Computed values

At the LDA level, a (101) thin film of VCu2 (≈10-Å-thick layer, film plane {331} in the underlying cubic frame) shows a near-Fermi-level density of states (DOS, window half-width ≈ 0.2 eV) of 0.954 states/eV per atom.

According to LDA, the (100) surface of CaMnFeGe2 [I-4m2] (7.7 Å film) has a near-Fermi-level density of states (DOS, window half-width ≈ 0.2 eV) of 0.682 states/eV per atom, an electron spin polarization in an energy window around E_F of -37.40 % and a maximum local spin moment of 2.731 Bohr magnetons.

At the LDA level, a (100)-oriented surface of In4SbSe3 [I4/mmm] (11.8 Å thick film) shows a near-Fermi-level density of states (DOS, window half-width ≈ 0.2 eV) of 0.342 states/eV per atom.

According to HSE06, a (110)-oriented surface of Rh4PtAl5 [P4/mmm] (4.2 Å thick film) has a near-Fermi-level density of states (DOS, window half-width ≈ 0.2 eV) of 0.320 states/eV per atom.

At the HSE06 level, PuSbTe [P4/nmm] shows a near-Fermi-level density of states (DOS, window half-width ≈ 0.2 eV) of 0.178 states/eV per atom, an electron spin polarization in an energy window around E_F of -3.96 % and a maximum local spin moment of 5.001 Bohr magnetons.

According to HSE06, a (110)-oriented surface of Ag4CuAl3 [P2/m] (4.9 Å thick film) has a near-Fermi-level density of states (DOS, window half-width ≈ 0.2 eV) of 0.273 states/eV per atom.

At the AM05 level, a (001)-oriented surface of γ-MoNi3 (8.8 Å thick film) shows a near-Fermi-level density of states (DOS, window half-width ≈ 0.2 eV) of 0.823 states/eV per atom.

According to optPBE-vdW, a (110)-oriented surface of CeN [Fm-3m] (5.3 Å thick film) has a near-Fermi-level density of states (DOS, window half-width ≈ 0.2 eV) of 3.290 states/eV per atom.